DFT results

At the r2SCAN+rVV10 level, a single Mo adatom on W(110) with 0.25 ML Ge substituted into the top layer (remark: the adatom is metastable, as it's lower once it enters or rearranges the surface; the added element's arrangement is assumed) shows a zad − z_top(clean) at the lowest-energy site of 1.31 Å and a Bader partial charge at the energetically preferred site of -0.06 e.